First-principles data

Task: estimate the r2SCAN result for RhBe16Sn7Ge8As32 in P-4.
Answer: formation energy -0.22 eV per atom

Task: estimate the r2SCAN result for CrFe₁₅P₆₄ in C2, no. 5.
Answer: formation energy -0.32 eV per atom